DFT results

rev-vdW-DF2 run on CH2OH on the N/Ti-terminated (100) surface of TiN finished: shortest adsorbate-to-substrate C–Ti bond distance = 2.25 Å, shortest adsorbate-to-substrate O–Ti bond distance = 2.22 Å, C–H bond distance in the adsorbate = 1.10 Å, C–O bond distance in the adsorbate = 1.50 Å, O–H bond distance in the adsorbate = 0.97 Å